Computed values

AlGa₂As₃ (space group I4̄m2) by PET-MAD-S 1.6 (machine-learned potential) → volume 23 Å³ per atom
ZnWO4 (space group P2/c), (001) surface, 5.0 Å film by HSE06@PBE → calculated smallest direct gap 5.736 eV
praseodymium oxychloride (PrOCl) (space group P4/nmm) by LDA → net moment 0.7 μB per atom
Al₂NP (space group P3m1), (112̄0) slab, t_film = 5.2 Å by LDA → surface energy 0.9 J/m²
InGaO3 (space group R32), neutral Ga-on-In antisite, 40-atom cell by PBE → mean outward shift of the defect site's first shell of neighbours -0.113 Å, largest shift of a host atom 0.171 Å
La2AuZn (space group P4/mmm), (110) surface, 5.4 Å film by PBE → surface energy 0.8 J/m²
Cs2AgAuI3Cl3 (space group Fmm2) by HSE06 → calculated band gap 1.6 eV
Sb₄SeTe₅ (space group Cm), (010) slab, t_film = 6.3 Å by r²SCAN → work function 4.4 eV
nickel monosilicide (NiSi) (space group Pmmn), (100) slab, t_film = 5.9 Å by PET-OMat-S (machine-learned potential) → surface energy 1.6 J/m²
IrNiGaBi (space group Pmn2₁), (100) slab, t_film = 5.9 Å by LDA (remark: doubtful: it includes the strain energy of another functional's geometry) → surface energy 1.5 J/m²
MnP-type nickel germanide, (001) slab, t_film = 5.7 Å by PBE → work function 4.3 eV
NbW₃Se₈ (space group Pmm2), phosphorus substitutional on selenium (P_Se) (site 1 of 4), x_P = 6.25% by optB88-vdW → density of states within about 0.4 eV of the Fermi level 0.421 states/eV per atom
SnGe₆Si₃ (space group R3m), neutral tin antisite on the germanium site (Sn_Ge) (site 6 of 6), 30-atom simulation cell by GFN1-xTB (tight binding) → density of states within about 0.4 eV of the Fermi level 0.097 states/eV per atom
mercury selenide (HgSe), slab cut parallel to the (110) plane, around 9 Å in thickness by PBEsol → ionization potential 5.3 eV
zeta′-Au₅Sn, neutral gold self-interstitial (Auᵢ), 24-atom simulation cell by PBEsol (remark: doubtful: the k-mesh, or the interpolation on it, may be too coarse) → density of states within about 0.4 eV of the Fermi level 0.254 states/eV per atom
SnGeN2 (space group Ima2), (010) surface, 7.7 Å film by SCAN → electron affinity 3.4 eV